Simulation summary

When Zn₇Se₂Te₅ (R3m) (-1.6% (0001) biaxial strain) is calculated with PBE, the directionally averaged hole effective mass (harmonic mean) is 0.209 m₀, the strain energy is 4.690 meV/atom and the average in-plane normal stress (+ tensile, − compressive) is -1.651 GPa.
In the lab, unstrained ZnSe (F-43m) shows a hole mass of 0.6 m_e (density-of-states). We ran LDA (VWN) on ZnSe (+2.4% (001) biaxial strain) and found that its directionally averaged hole effective mass (harmonic mean) is 0.186 m₀.